Computed values

the Ni-Sn compound Ni5Sn (R32) (ISPIN = 1) was studied in hybrid DFT (HSE06), where its density of states within about 0.4 eV of the Fermi level equals 0.783 states/eV per atom and its energy relative to the ferromagnetic start equals 210.0 meV per Ni atom. Within PET-MAD-S 1.6 (machine-learned potential), indium aluminum antimonide (In3AlSb4) (P2/m) (sheared by +1.2% between the [100] and [010] axes) is found to have an energy relative to the unstrained cell of 0.295 meV/atom and a shear stress of 0.306 GPa.